Simulation summary

Calculations on monoclinic Y2S2Se (C2) with r2SCAN yield an average volume per atom of 27.3 A^3/atom. With HSE06+D3, we obtain for rhombohedral C3H12AlN (R3m) ((11-20) in-plane biaxial strain of +2.4%) an average volume per atom of 9.5 A^3/atom. With PET-MAD-S 1.6 (machine-learned potential), we obtain for orthorhombic Ta5Sn (Cmmm) a formation enthalpy of -0.02 eV atom⁻¹. Calculations on Pb2ZnGe2O7 (P-421m) (at 9 GPa) with r2SCAN yield an average volume per atom of 13.8 A^3/atom.